DFT results

When Zn$_5$CuLa$_6$ [Immm] is calculated with r2SCAN, the resistivity times mean free path along worst axis is 18.9 ×10⁻¹⁶ Ω m². We ran r2SCAN on RuMo$_2$Nb$_3$ [P4/mmm] and found that its mean Bader charge (Nb) is 0.78 e, its mean Bader charge (Mo) is -0.58 e and its mean Bader charge (Ru) is -1.19 e. We ran r2SCAN+U on Mn$_5$(SO$_3$)$_2$(SO$_4$)(OH)$_4$·2H$_2$O [P2$_1$/m] and found that its net moment is 0.16 μB/atom. We ran r2SCAN+rVV10 on Sr5Te4S [I4/mmm] and found that its shear modulus is 24.8 GPa, its Young's modulus is 61.2 GPa, its Poisson ratio is 0.23, its density is 4.63 g/cm³, its hydrostatic bulk modulus is 38.4 GPa and its universal anisotropy index is 0.90.